* NaTl in Pm-3m, (110) surface, 8.1 Å film: vdW-DF2 workfunction 2.9 eV
* Sb$_{2}$SnTe$_{4}$, neutral tin vacancy ($\mathrm{V_{Sn}}$) in a sheet, 28-atom simulation cell: DFT-PBE workfunction 5.0 eV
* As$_{2}$Ta in C2/m, no. 12, (001) slab, film thickness 13.5 Å: optB88-vdW workfunction 5.2 eV
* N$_{4}$PSc$_{5}$ in I4/m, no. 87, (001) slab, film thickness 7.1 Å: DFT-PBE workfunction 3.8 eV
* PdWO4 in Cmmm, sheet, 1 layer: rev-vdW-DF2 workfunction 6.7 eV
* CrB, (001) film, about 9 Å thick, with Mo for the outermost Cr: optB86b-vdW workfunction 4.5 eV
* MoNi in P4/mmm, (110) surface, 9.2 Å film: DFT-PBE workfunction 4.0 eV
* CuO in P4$_{2}$/mmc, no. 131, (101) slab, film thickness 7.7 Å: DFT-PBE workfunction 5.4 eV [experiment: CuO (tenorite, C2/c): work function 5.3 eV]
* AsCo$_{2}$I in P$\bar{6}$m2, no. 187, (11$\bar{2}$0) slab, film thickness 7.2 Å: DFT-PBE workfunction 4.4 eV
* CoGe$_{2}$RhV$_{2}$ in Pmn2$_{1}$, no. 31, (100) slab, film thickness 7.4 Å: vdW-DF-cx workfunction 4.7 eV
* CaGa$_{2}$, (10$\bar{1}$0) thin film, thickness ≈ 8 Å, Al substituted for the outermost Ga: DFT-PBEsol workfunction 4.5 eV
* MnNiTe2 in R3m, sheet, 3 layers: rev-vdW-DF2 (remark: doubtful) workfunction 4.5 eV
* CuInO$_{2}$ in R3m, no. 160, (11$\bar{2}$0) slab, film thickness 5.2 Å: vdW-DF-cx workfunction 4.6 eV
* TiMoSi2 in Pmn21, (100) surface, 5.9 Å film: DFT-PBE workfunction 4.4 eV
* In in Im-3m, (110) surface, 7.9 Å film: DFT-PBEsol workfunction 4.0 eV [experiment: In (tetragonal, In type, I4/mmm): work function 4.08 eV]
* InLa$_{2}$Ni$_{2}$ in P4/mbm, no. 127, (100) slab, film thickness 11.3 Å: vdW-DF workfunction 2.1 eV
* AuCuSn in I4/mmm, no. 139, (001) slab, film thickness 19.2 Å: DFT (LDA) workfunction 4.7 eV
* Sn$_{2}$W in P6$_{2}$22, no. 180, (0001) slab, film thickness 7.5 Å: DFT-PBEsol workfunction 4.4 eV
* ordered Zr$_{0.5}$Ti$_{0.5}$Si$_{2}$ in Amm2, no. 38, (010) slab, film thickness 9.0 Å: revPBE workfunction 4.2 eV
* Pt2GeSi in Pmma, (100) surface, 5.0 Å film: DFT (LDA) workfunction 5.1 eV
* fluorite-type NiSi$_{2}$, (110) slab, film thickness 5.7 Å: DFT-PBE workfunction 4.9 eV [experiment: NiSi2 (Fm-3m): work function 5.03 eV]
* AuCuSn2 in Imm2, (010) surface, 5.2 Å film: PBE+D3(BJ) workfunction 4.4 eV
* AuSn2 in Pbca, (100) surface, 10.4 Å film: DFT-PBEsol workfunction 4.3 eV
* Pd$_{4}$Se in P$\bar{4}$2$_{1}$c, no. 114, (001) slab, film thickness 11.3 Å: DFT-r2SCAN workfunction 4.7 eV
* Ir$_{2}$Ni, (0001) thin film, around 13 Å thick, {111} surface in the parent cubic setting, substitutional Pd on the outermost Ir sites: DFT-r2SCAN (remark: doubtful) workfunction 4.8 eV
* Cd$_{3}$Os$_{4}$Si$_{3}$ in C2/m, no. 12, (100) slab, film thickness 21.0 Å: DFT-PBEsol workfunction 3.9 eV
* AlNZr$_{2}$ in P6$_{3}$/mmc, no. 194, (10$\bar{1}$0) slab, film thickness 11.2 Å: DFT-PBEsol workfunction 3.9 eV
* Ni$_{3}$Ru in Pmmn, no. 59, (001) slab, film thickness 8.6 Å: DFT-PBEsol workfunction 5.0 eV
* ordered Ta$_{0.5}$Nb$_{0.5}$C in P$\bar{6}$m2, no. 187, (11$\bar{2}$0) slab, film thickness 5.5 Å: PBE+SOC (remark: doubtful: the k-mesh, or the interpolation on it, may be too coarse) workfunction 4.0 eV
* CoAl, (110) film, about 10 Å thick, with Hf for the outermost Al: DFT-PBEsol workfunction 4.2 eV
* orthorhombic CuSe$_{2}$, (100) slab, film thickness 12.5 Å: r2SCAN+rVV10 workfunction 5.2 eV
* ZrN in P63/mmc, (10-10) surface, 8.2 Å film: WC workfunction 3.4 eV [experiment: ZrN (Fm-3m): work function 3.9 eV]